Computed values

[r²SCAN + SOC] orthorhombic Ti4TaPd3 (space group Pmmm): magnetocrystalline anisotropy constant = 0.018 MJ/m³, E_MAE = 0.0072 meV per magnetic atom
[r²SCAN + SOC] tetragonal Sc2MgMnC (space group P4/mmm): magnetocrystalline anisotropy constant = -0.16 MJ/m³, E_MAE = -0.083 meV per magnetic atom
[r²SCAN + SOC] Cr2MnGa (space group Imm2): magnetocrystalline anisotropy constant = 0.12 MJ/m³, E_MAE = 0.014 meV per magnetic atom
[r²SCAN + SOC] monoclinic Y2Fe2Si2B (space group C2/m): magnetocrystalline anisotropy constant = 0.12 MJ/m³, E_MAE = 0.042 meV per magnetic atom
[r²SCAN + SOC] Fe7Co (space group Pmmm): magnetocrystalline anisotropy constant = 0.26 MJ/m³, E_MAE = 0.019 meV per magnetic atom, anisotropy field Ba = 0.26 T, hardness parameter κ = 0.23, theoretical (BH)_max = 476 kJ/m³
[r²SCAN + SOC] monoclinic Rh5Pt7 (space group C2/m): magnetocrystalline anisotropy constant = 1.15 MJ/m³, E_MAE = 0.25 meV per magnetic atom, anisotropy field Ba = 7.1 T, hardness parameter κ = 2.96, theoretical (BH)_max = 33 kJ/m³
[r²SCAN + SOC] MoFeIr2 (space group I4/mmm): magnetocrystalline anisotropy constant = -0.43 MJ/m³, E_MAE = -0.15 meV per magnetic atom
[r²SCAN + SOC] tetragonal Ti5VZn4 (space group P4/mmm): magnetocrystalline anisotropy constant = 0.033 MJ/m³, E_MAE = 0.032 meV per magnetic atom
[r²SCAN + SOC] Hf3VPd12 (space group P4/mmm): magnetocrystalline anisotropy constant = -0.044 MJ/m³, E_MAE = -0.068 meV per magnetic atom
[r²SCAN + SOC] rhombohedral Mn3Co3Si2 (space group R3m): magnetocrystalline anisotropy constant = -0.16 MJ/m³, E_MAE = -0.015 meV per magnetic atom
[r²SCAN + SOC] tetragonal GdZnAsO (space group P4/nmm): magnetocrystalline anisotropy constant = -0.29 MJ/m³, E_MAE = -0.12 meV per magnetic atom
[r²SCAN + SOC] TiMnCu4In2 (space group P4/mmm): magnetocrystalline anisotropy constant = -0.029 MJ/m³, E_MAE = -0.021 meV per magnetic atom